## Cr3NbHf2N6 (space group #156), pressure: 10 GPa
PBEsol results
density of electronic states g(E) within roughly 0.4 eV on either side of the Fermi level: 0.428 states/eV per atom
spin polarisation in the vicinity of the Fermi level: 18.63 %
largest atomic spin magnetic moment: 2.246 Bohr magnetons